r2SCAN with the gap of HSE06, with independent particles gives Sc3HfRh4SbTe3 in P-42m (gap: HSE06, wavelength: 375, period: 100, width: 30, height: 150) a film RI at 375 nm of 3.75 and a k_film(375 nm) of 2.26.